GaNiHf4 (111) (P4/mcc); DFT-r2SCAN; surface energy per unit area: 2.10 J m-2
calcium gallium sulfide (211) (Imma); DFT-r2SCAN (remark: perhaps lowered by a distortion); surface energy per unit area: 0.10 J m-2